Crystal	Space group	Case	Theory	Result
TiAl2	Cmmm	(010) surface, ending in Al over Ti	r²SCAN	change in distance of the outermost Al atoms from the slab midplane on relaxation 0.02 Å
monoclinic NaPb2IO6	P21/c	(10-1) face, top layer O, then O and O	r²SCAN	change in distance of the outermost O atoms from the slab midplane on relaxation 0.03 Å
orthorhombic Cs3HgCl5	Pnma	(001) face, top layer Cl, then Cs	r2SCAN+rVV10	change in distance of the outermost Cl atoms from the slab midplane on relaxation -0.02 Å
orthorhombic YPdZn	Pnma	(100) face, top layer Y, then Zn	r²SCAN	change in distance of the outermost Y atoms from the slab midplane on relaxation -0.17 Å
trigonal BaPdWO6	P312	(11-20) face, top layer O, then O	r²SCAN	change in distance of the outermost O atoms from the slab midplane on relaxation -0.29 Å
hexagonal Sc5Ge3S	P63/mcm	(10-10) face, top layer Ge, then Sc	r²SCAN	change in distance of the outermost Ge atoms from the slab midplane on relaxation -0.06 Å
monoclinic Ag2In2SiS6	Cc	(010) face, top layer S (out of SiS4), then SiS3 (out of SiS4) and Ag	r²SCAN	change in distance of the outermost S atoms from the slab midplane on relaxation 0.04 Å
UNi2B2C	I4/mmm	(101) surface, ending in half a plane of U over Ni	r²SCAN	change in distance of the outermost U atoms from the slab midplane on relaxation -0.16 Å